Computed values

* Mo3Cr2C2N3 (I4mm): PET-OMat-S (machine-learned potential) softest optical mode frequency at q = 0 (negative if unstable) -99.79 cm⁻¹